Relaxed structures from a DFT study of these cases:
- cleavage on the (100) plane of ZrSi2 (Cmcm); C49 structure, axes c < a < b
- the (100) surface of ZrSi2 (Cmcm); C49 structure, axes c < a < b, a cut that shares one atomic plane's atoms between the two sides, with 1 Zr and 1 Si per cell outermost on one side and 1 Zr and 3 Si per cell on the other

They can include metastable forms, forms that only their symmetry keeps from distorting, and reference structures, such as a clean host or a free molecule. Many lattices were held, and may come from another functional. Learned potentials proposed many of the starting structures, and made any amorphous part.

A slab (36 Si and 18 Zr atoms), relaxed in r2SCAN with the first 12 atoms held:
54
Lattice="3.6664 0 0 0 14.8687 0 0 0 29.1" pbc="T T F"
Si 0.917 0.767 13.623
Si 2.75 3.714 13.623
Zr 0.917 5.859 13.623
Zr 2.75 9.01 13.623
Si 0.917 11.155 13.623
Si 2.75 14.102 13.623
Zr 2.75 1.576 15.466
Si 0.917 3.72 15.466
Si 2.75 6.668 15.466
Si 0.917 8.201 15.466
Si 2.75 11.148 15.466
Zr 0.917 13.293 15.466
Zr 0.917 5.914 6.343
Zr 2.75 8.955 6.343
Si 2.75 3.754 6.37
Si 0.917 11.115 6.37
Si 0.917 3.78 8.016
Si 2.75 11.089 8.016
Zr 2.75 1.685 8.136
Si 2.75 6.657 8.099
Si 0.917 8.212 8.099
Zr 0.917 13.184 8.136
Si 0.917 0.755 9.861
Si 2.75 3.727 9.949
Si 0.917 11.142 9.949
Si 2.75 14.114 9.861
Zr 0.917 5.889 9.963
Zr 2.75 8.979 9.963
Zr 2.75 1.565 11.753
Si 0.917 3.724 11.761
Si 2.75 6.678 11.795
Si 0.917 8.191 11.795
Si 2.75 11.145 11.761
Zr 0.917 13.304 11.753
Si 0.917 0.762 17.327
Si 2.75 3.711 17.304
Zr 0.917 5.874 17.292
Zr 2.75 8.995 17.292
Si 0.917 11.157 17.304
Si 2.75 14.107 17.327
Zr 2.75 1.558 19.162
Si 0.917 3.718 19.197
Si 2.75 6.667 19.167
Si 0.917 8.202 19.167
Si 2.75 11.15 19.197
Zr 0.917 13.31 19.162
Si 2.75 3.726 20.838
Si 0.917 11.143 20.838
Zr 0.917 5.873 20.971
Zr 2.75 8.996 20.971
Si 0.917 0.704 21.156
Si 2.75 14.165 21.156
Si 2.75 6.763 22.963
Si 0.917 8.106 22.963

A slab (36 Si and 18 Zr atoms), relaxed in r2SCAN with the first 12 atoms held:
54
Lattice="3.6664 0 0 0 14.8687 0 0 0 29.1" pbc="T T F"
Si 0.917 0.767 13.623
Si 2.75 3.714 13.623
Zr 0.917 5.859 13.623
Zr 2.75 9.01 13.623
Si 0.917 11.155 13.623
Si 2.75 14.102 13.623
Zr 2.75 1.576 15.466
Si 0.917 3.72 15.466
Si 2.75 6.668 15.466
Si 0.917 8.201 15.466
Si 2.75 11.148 15.466
Zr 0.917 13.293 15.466
Si 0.917 0.625 6.059
Si 2.75 14.109 6.138
Si 0.917 11.107 6.441
Zr 2.75 9.081 6.475
Si 2.75 6.615 7.878
Zr 2.75 1.582 8.064
Si 0.917 8.086 8.101
Si 2.75 11.15 8.1
Zr 0.917 13.322 8.1
Si 0.917 3.705 8.244
Si 0.917 0.847 9.905
Si 2.75 3.707 9.881
Zr 0.917 5.868 9.92
Si 2.75 14.178 9.911
Zr 2.75 8.989 9.96
Si 0.917 11.157 9.974
Zr 2.75 1.579 11.795
Si 0.917 3.725 11.809
Si 2.75 6.653 11.76
Si 0.917 8.182 11.775
Si 2.75 11.154 11.757
Zr 0.917 13.322 11.771
Si 0.917 0.781 17.338
Si 2.75 3.708 17.291
Zr 0.917 5.863 17.295
Zr 2.75 8.979 17.312
Si 0.917 11.153 17.328
Si 2.75 14.123 17.314
Si 2.75 11.129 19.112
Zr 0.917 13.301 19.128
Zr 2.75 1.567 19.19
Si 0.917 3.731 19.207
Si 2.75 6.621 19.166
Si 0.917 8.153 19.169
Si 2.75 3.792 20.865
Zr 0.917 5.842 20.903
Zr 2.75 9.017 20.914
Si 0.917 11.127 21.011
Si 2.75 14.188 20.992
Si 0.917 0.793 21.232
Zr 0.917 13.198 22.627
Si 2.75 11.122 22.663

A slab (36 Si and 18 Zr atoms), relaxed in r2SCAN with the first 18 atoms held:
54
Lattice="3.6664 0 0 0 14.8687 0 0 0 27.2" pbc="T T F"
Zr 2.75 1.576 11.78
Si 0.917 3.72 11.78
Si 2.75 6.668 11.78
Si 0.917 8.201 11.78
Si 2.75 11.148 11.78
Zr 0.917 13.293 11.78
Si 0.917 0.767 13.623
Si 2.75 3.714 13.623
Zr 0.917 5.859 13.623
Zr 2.75 9.01 13.623
Si 0.917 11.155 13.623
Si 2.75 14.102 13.623
Zr 2.75 1.576 15.466
Si 0.917 3.72 15.466
Si 2.75 6.668 15.466
Si 0.917 8.201 15.466
Si 2.75 11.148 15.466
Zr 0.917 13.293 15.466
Si 0.917 0.702 6.079
Si 2.75 14.167 6.079
Si 2.75 3.812 6.386
Zr 0.917 5.892 6.364
Zr 2.75 8.977 6.364
Si 0.917 11.057 6.386
Si 0.917 3.747 8.044
Si 2.75 11.122 8.044
Zr 2.75 1.58 8.065
Si 2.75 6.663 8.1
Si 0.917 8.205 8.1
Zr 0.917 13.288 8.065
Si 0.917 0.761 9.905
Si 2.75 3.71 9.938
Si 0.917 11.158 9.938
Si 2.75 14.108 9.905
Zr 0.917 5.883 9.96
Zr 2.75 8.985 9.96
Si 0.917 0.761 17.341
Si 2.75 3.71 17.308
Zr 0.917 5.883 17.286
Zr 2.75 8.985 17.286
Si 0.917 11.158 17.308
Si 2.75 14.108 17.341
Si 2.75 6.663 19.146
Si 0.917 8.205 19.146
Zr 2.75 1.58 19.18
Si 0.917 3.747 19.202
Si 2.75 11.122 19.202
Zr 0.917 13.288 19.18
Si 2.75 3.812 20.86
Zr 0.917 5.892 20.881
Zr 2.75 8.977 20.881
Si 0.917 11.057 20.86
Si 0.917 0.702 21.167
Si 2.75 14.167 21.167

A slab (36 Si and 18 Zr atoms), relaxed in r2SCAN with the first 12 atoms held:
54
Lattice="3.6664 0 0 0 14.8687 0 0 0 29.1" pbc="T T F"
Si 0.917 0.767 13.623
Si 2.75 3.714 13.623
Zr 0.917 5.859 13.623
Zr 2.75 9.01 13.623
Si 0.917 11.155 13.623
Si 2.75 14.102 13.623
Zr 2.75 1.576 15.466
Si 0.917 3.72 15.466
Si 2.75 6.668 15.466
Si 0.917 8.201 15.466
Si 2.75 11.148 15.466
Zr 0.917 13.293 15.466
Zr 0.917 5.912 6.344
Zr 2.75 8.952 6.345
Si 2.75 3.747 6.364
Si 0.917 11.114 6.37
Si 0.917 3.777 8.012
Si 2.75 11.088 8.014
Zr 2.75 1.679 8.129
Si 2.75 6.653 8.101
Si 0.917 8.204 8.1
Zr 0.917 13.186 8.133
Si 0.917 0.752 9.86
Si 2.75 3.722 9.942
Si 0.917 11.142 9.944
Si 2.75 14.111 9.859
Zr 0.917 5.884 9.964
Zr 2.75 8.979 9.963
Zr 2.75 1.563 11.749
Zr 0.917 13.307 11.748
Si 0.917 3.721 11.76
Si 2.75 6.675 11.794
Si 0.917 8.19 11.793
Si 2.75 11.145 11.763
Si 0.917 0.76 17.337
Si 2.75 3.717 17.303
Zr 0.917 5.869 17.304
Zr 2.75 8.99 17.321
Si 0.917 11.145 17.298
Si 2.75 14.125 17.289
Zr 2.75 1.568 19.137
Zr 0.917 13.291 19.07
Si 0.917 3.694 19.228
Si 2.75 6.613 19.202
Si 0.917 8.145 19.195
Si 2.75 11.172 19.232
Si 2.75 3.661 20.867
Si 0.917 11.164 20.912
Zr 0.917 5.851 21.031
Zr 2.75 8.975 20.991
Si 2.75 14.414 21.015
Si 0.917 13.283 21.925
Si 2.75 6.774 22.981
Si 0.917 8.135 22.969

A slab (36 Si and 18 Zr atoms), relaxed in r2SCAN with the first 12 atoms held:
54
Lattice="3.6664 0 0 0 14.8687 0 0 0 29.1" pbc="T T F"
Si 0.917 0.767 13.623
Si 2.75 3.714 13.623
Zr 0.917 5.859 13.623
Zr 2.75 9.01 13.623
Si 0.917 11.155 13.623
Si 2.75 14.102 13.623
Zr 2.75 1.576 15.466
Si 0.917 3.72 15.466
Si 2.75 6.668 15.466
Si 0.917 8.201 15.466
Si 2.75 11.148 15.466
Zr 0.917 13.293 15.466
Si 0.917 0.307 5.998
Si 2.75 13.776 5.974
Si 2.75 11.412 6.214
Si 0.917 5.978 6.962
Zr 0.917 9.564 7.425
Si 2.75 7.188 7.93
Zr 2.75 1.521 8.005
Si 0.917 3.782 8.052
Zr 0.917 13.155 8.126
Si 2.75 11.22 8.538
Si 2.75 3.772 9.746
Si 0.917 0.822 9.848
Zr 0.917 5.938 9.898
Si 2.75 14.162 9.883
Zr 2.75 8.976 10.063
Si 0.917 11.065 10.084
Zr 2.75 1.588 11.742
Si 0.917 3.747 11.75
Si 2.75 6.609 11.777
Si 0.917 8.134 11.8
Si 2.75 11.146 11.844
Zr 0.917 13.324 11.763
Si 0.917 11.15 17.245
Si 0.917 0.818 17.3
Si 2.75 3.695 17.327
Si 2.75 14.16 17.271
Zr 0.917 5.865 17.357
Zr 2.75 8.969 17.354
Si 2.75 11.224 19.024
Zr 0.917 13.339 18.994
Zr 2.75 1.474 19.182
Si 0.917 3.642 19.295
Si 2.75 6.684 19.275
Si 0.917 8.214 19.312
Si 0.917 11.135 20.552
Zr 0.917 5.779 20.943
Si 2.75 3.635 21.034
Si 0.917 0.26 21.131
Zr 2.75 9.264 21.083
Zr 2.75 12.877 21.628
Si 2.75 1.436 22.12
Si 0.917 10.89 22.804

A slab (36 Si and 18 Zr atoms), relaxed in r2SCAN with the first 18 atoms held:
54
Lattice="3.6664 0 0 0 14.8687 0 0 0 27.2" pbc="T T F"
Zr 2.75 1.576 11.78
Si 0.917 3.72 11.78
Si 2.75 6.668 11.78
Si 0.917 8.201 11.78
Si 2.75 11.148 11.78
Zr 0.917 13.293 11.78
Si 0.917 0.767 13.623
Si 2.75 3.714 13.623
Zr 0.917 5.859 13.623
Zr 2.75 9.01 13.623
Si 0.917 11.155 13.623
Si 2.75 14.102 13.623
Zr 2.75 1.576 15.466
Si 0.917 3.72 15.466
Si 2.75 6.668 15.466
Si 0.917 8.201 15.466
Si 2.75 11.148 15.466
Zr 0.917 13.293 15.466
Si 2.75 1.591 5.334
Si 0.917 0.432 6.206
Si 2.75 3.765 6.272
Zr 2.75 9 6.323
Zr 0.917 5.904 6.373
Si 0.917 11.111 6.383
Si 0.917 3.72 8.008
Si 2.75 11.14 8.016
Si 2.75 6.703 8.088
Si 0.917 8.234 8.071
Zr 0.917 13.282 8.088
Zr 2.75 1.597 8.151
Si 0.917 0.742 9.938
Si 2.75 3.723 9.945
Zr 0.917 5.883 9.942
Zr 2.75 8.99 9.947
Si 0.917 11.148 9.941
Si 2.75 14.107 9.89
Si 2.75 3.721 17.305
Zr 0.917 5.879 17.299
Zr 2.75 8.986 17.304
Si 0.917 11.146 17.301
Si 2.75 14.127 17.308
Si 0.917 0.762 17.355
Zr 0.917 13.271 19.095
Zr 2.75 1.587 19.158
Si 0.917 3.729 19.23
Si 2.75 6.634 19.175
Si 0.917 8.166 19.158
Si 2.75 11.148 19.238
Si 2.75 3.758 20.863
Zr 0.917 5.869 20.923
Zr 2.75 8.965 20.872
Si 0.917 11.104 20.974
Si 2.75 14.437 21.04
Si 0.917 13.278 21.912

A slab (36 Si and 18 Zr atoms, net moment 1 μB), relaxed in r2SCAN with the first 12 atoms held:
54
Lattice="3.6664 0 0 0 14.8687 0 0 0 29.1" pbc="T T F"
Si 0.917 0.767 13.623
Si 2.75 3.714 13.623
Zr 0.917 5.859 13.623
Zr 2.75 9.01 13.623
Si 0.917 11.155 13.623
Si 2.75 14.102 13.623
Zr 2.75 1.576 15.466
Si 0.917 3.72 15.466
Si 2.75 6.668 15.466
Si 0.917 8.201 15.466
Si 2.75 11.148 15.466
Zr 0.917 13.293 15.466
Si 0.917 0.305 6.001
Si 2.75 13.775 5.971
Si 2.75 11.411 6.212
Si 0.917 5.976 6.967
Zr 0.917 9.566 7.424
Si 2.75 7.184 7.931
Zr 2.75 1.52 8.006
Si 0.917 3.78 8.053
Zr 0.917 13.156 8.127
Si 2.75 11.222 8.537
Si 2.75 3.772 9.746
Si 0.917 0.826 9.849
Zr 0.917 5.936 9.9
Si 2.75 14.165 9.883
Zr 2.75 8.977 10.062
Si 0.917 11.063 10.083
Zr 2.75 1.588 11.742
Si 0.917 3.747 11.752
Si 2.75 6.611 11.777
Si 0.917 8.136 11.798
Si 2.75 11.146 11.844
Zr 0.917 13.323 11.763
Si 0.917 11.149 17.246
Si 0.917 0.82 17.301
Si 2.75 3.695 17.322
Zr 2.75 8.968 17.35
Si 2.75 14.164 17.27
Zr 0.917 5.862 17.358
Si 2.75 11.228 19.02
Zr 0.917 13.338 18.993
Zr 2.75 1.476 19.181
Si 0.917 3.646 19.295
Si 2.75 6.678 19.264
Si 0.917 8.213 19.315
Si 0.917 11.128 20.547
Si 2.75 3.638 21.011
Zr 0.917 5.796 20.963
Si 0.917 0.259 21.137
Zr 2.75 9.268 21.089
Zr 2.75 12.857 21.624
Si 2.75 1.445 22.12
Si 0.917 10.882 22.798
